formula; functional; remark; hole conductivity effective mass (directional harmonic mean) [m_e]
cubic WO3; MS-B86bl; doubtful; 1.700